With r²SCAN with semicore states, we obtain for an O atom (bonded to 2 In and 1 Ga at 1.84 to 2.14 Å) in amorphous In-Ga-Zn-O (In:Ga:Zn = 2:2:1) (sample 8, generated by quenching, no defect introduced) (remark: such values missed their lab check; a learned potential made the glass) a ¹⁷O QCC (C_Q) of 5.16 MHz.
Calculations on an In atom (bonded to 5 O and 1 H; to 6 O without the defect; 1.85 Å from the defect) at an O vacancy holding two H (charge +2; as one H on metal and a hydroxyl; the missing O was bonded to 3 In and 1 Zn; nearest metals Zn at 2.1 Å, In at 2.1 Å, In at 2.2 Å, In at 2.7 Å and Zn at 2.8 Å) in amorphous InZnO_x (In/Zn = 1/3) with r²SCAN (remark: such values missed their lab check, which had only other elements; a learned potential made the glass) yield a QCC C_Q for In-115 of -232 MHz and an asymmetry parameter η of the electric field gradient tensor of 0.28.
Calculations on an intermediate of the gas-phase ligand exchange Ir(acac)(cod) + Si2H6 → IrH(cod) + CH3C(O)CHC(CH3)OSiH2SiH3 (singlet, whose only reacting bonds are the old Ir-O and the new Ir-H; acac: acetylacetonate, cod: 1,5-cyclooctadiene) with ωB97X-D3(BJ) yield a scissile Ir–O bond distance of 2.07 Å, a MBO of the Ir–O bond that breaks in the reaction of 0.77, a scissile Si–H bond distance of 2.57 Å, a MBO of the Si–H bond that breaks in the reaction of 0.07, a separation of the iridium and hydrogen atoms between which the reaction forms a bond of 1.57 Å and an Ir-H Mayer bond order (bond formed by the reaction) of 0.85.
Calculations on the reaction GeH4(g) → GeH3* + H* (dissociative adsorption) at the two atoms of one dimer (bare Ge and bare Ge) on clean germanium (001) 2×1 surface under an equibiaxial in-plane strain of −3.0% (2.41 nm² supercell) with RPBE//r²SCAN+rVV10 (remark: not checked against measurements) yield a binding energy before reaction (negative if bound) of 0.07 eV and an energy of the product relative to the separated reactants of -0.90 eV.
With r²SCAN on r²SCAN+rVV10 geometries, we obtain for one H2O molecule in Si$_4$O$_5$N$_2$ in non-crystalline form (deepest energy well in a single cell, centered 2.36 Å from the closest atom of the undisturbed matrix, with a closest contact of 1.34 Å between H and O) (remark: not checked against measurements; a learned potential made the glass; bonds of the glass change; for the intact gas, which may also react with the glass) a solution energy (relative to the free gas, negative if bound) of -0.93 eV.
Calculations on a Li-for-Hf substitution in monoclinic hafnia (charge -3, defect conc. 1E20 cm-3, w/o free-carrier scattering) with HSE06 (partly with r²SCAN force constants) + T-matrix and Boltzmann transport (remark: the same calculation in r2SCAN missed its lab check on dopants that give free carriers; the defect's scattering is probably a little low; the host's anharmonic force constants fit less well than usual; rough, as an atom is too loosely held to be harmonic) yield a mode-averaged phonon-defect scattering rate at ν = 1.5 THz of 17 ns⁻¹, a mode-averaged phonon-defect scattering rate at ν = 2 THz of 57 ns⁻¹, a mode-averaged phonon-defect scattering rate at ν = 3 THz of 100 ns⁻¹, a mode-averaged phonon-defect scattering rate at ν = 4 THz of 99 ns⁻¹, a mode-averaged phonon-defect scattering rate at ν = 6 THz of 120 ns⁻¹ and a mode-averaged phonon-defect scattering rate at ν = 8 THz of 130 ns⁻¹.
With HSE, we obtain for Mn at an interstitial site in diamond cubic silicon (#227) (charge +1, spin 2, about C3v symmetry, nucleus: Mn with 10 Si at 2.40 to 2.78 Å, part of the defect and with the most spin) (remark: transition-metal guests' couplings missed their lab check; the orbital term is left out, and may be large) an isotropic part of the manganese-55 hyperfine interaction of -107 MHz and an A$_{aniso}$(⁵⁵Mn) (A∥ = A$_{iso}$ + 2A_aniso) of -15.0 MHz.
Calculations on an isolated neutral Br–La atom pair (ΔE = E$_{pair}$ − ΣE_atom, lowest electronic state identified) with scalar-relativistic r²SCAN (remark: not checked against measurements; r2SCAN's free La atom has a configuration that isn't the lowest in CCSD(T)) yield a pair potential V(r) at r = 1.8 Å of 8.184 eV, a pair potential V(r) at r = 2 Å of 0.948 eV, a pair potential V(r) at r = 2.2 Å of -2.601 eV and a pair potential V(r) at r = 2.4 Å of -4.203 eV.